AlN (space group F-43m, cubic), pressure: 12 GPa
functional: SCAN+rVV10
CBM effective mass: 0.37 m0

2H-ScCuO2 (space group P6_3/mmc, hexagonal), under +3.6% shear between [1-100] and [11-20]
functional: rigid-ion Morse (force field)
E_strain: 1.684 meV atom⁻¹
shear stress component: 2.397 GPa

Ir7GeSi6 (space group P4/mmm, tetragonal)
functional: SevenNet-0 (machine-learned potential)
mean atomic volume: 14.4 Å3/atom

YAgS2 (space group C2/m, monoclinic)
functional: LAK
computed minimum direct energy gap: 2.510 eV